Calculated properties

* magnesium zinc oxide (MgZn₃O₄) in Pm3̄m: DFT-r2SCAN volume 10 Å³ per atom
* gallium molybdenum oxide (GaMoO₃) in R3̄: DFT-HSE06 calculated least direct gap 3.41 eV, density 6.76 g/cm³
* intermetallic BaPbSn in Pnma: r2SCAN+rVV10 calculated band gap 0.1 eV
* ScVO(PO4) in C2/c: r2SCAN+U largest atomic moment 2.19 μB, magnetisation 0.00 T, lead of parallel spins over the best other order -38 meV per magnetic atom
* Nb4B in Pmc21: DFT-r2SCAN density 8.25 g/cm³, energy above competing phases 36 meV/atom, cohesive energy 6.70 eV/atom, states at Fermi level 0.82 per eV per atom
* Mg₂Sb₂O₇ in P1̄: DFT-r2SCAN calculated band gap 2.1 eV
* NaBaWMoO6 in F-43m: r2SCAN+U magnetic moment 0.0 μB per atom
* CsCl-type thorium monoantimonide: DFT-r2SCAN (remark: the magnetic order is undecided) largest atomic moment 0.36 μB, magnetisation 0.14 T, size of the spin polarisation at Fermi level 1 %, lead of parallel spins over the best other order 4 meV per magnetic atom
* thallium mercury cadmium telluride (Tl₂HgCd₃Te₅) in Cm: r2SCAN+rVV10 formation energy -0.4 eV per atom
* Ba4ZrN4 in P-1: DFT-r2SCAN bulk modulus 57 GPa
* (101̄)-oriented BeB₄O₆(OH)₂ surface in P2₁: DFT-r2SCAN surface energy 0.7 J/m²
* intermetallic La₂SnBi in Cmcm: the RPA on formation and cohesion (on r2SCAN's orbitals) (remark: from white Sn) formation energy by the RPA -1.02 eV per atom
* lutetium ruthenium oxide (Lu₂RuO₆) in I4₁/acd: DFT-r2SCAN density 8.32 g/cm³, energy above competing phases 61 meV/atom, cohesive energy 6.09 eV/atom
* scandium zirconium oxide (Sc₃ZrO) in Cm: DFT-r2SCAN calculated band gap 0.0 eV
* CaAuSF in Cmme: DFT-r2SCAN shear modulus 29 GPa, Young's modulus 78 GPa
* dibarium titanate in I4/mmm: DFT-r2SCAN shear modulus 58 GPa, Young's modulus 148 GPa
* InGaGe2Te in Imma: r2SCAN+rVV10 magnetic moment 0.0 μB per atom
* aluminum boride (Al₆B) in R3̄: DFT-r2SCAN density 2.79 g/cm³, energy above competing phases 179 meV/atom, cohesive energy 3.80 eV/atom, states at Fermi level 0.33 per eV per atom
* T′-phase neodymium copper oxide: r2SCAN+U bulk modulus 150 GPa
* calcium yttrium antimonide (Ca₃Y₂Sb₄) in C222₁: DFT-r2SCAN formation energy -1.3 eV per atom
* vanadium manganese silicide (V₃Mn₂Si₃) in P6₃/mcm, element: N: the filling of voids (the only filling that fitted) N atoms taken up per formula unit 1
* calcium gallium arsenide (Ca₄Ga₅As) in P3̄m1: DFT-r2SCAN magnetic moment 0.0 μB per atom
* zinc nickel oxide (Zn₂Ni₂O₅) in C2/m: r2SCAN+U volume 10 Å³ per atom
* SnVO3F in P21/c: r2SCAN+rVV10 magnetic moment 0.0 μB per atom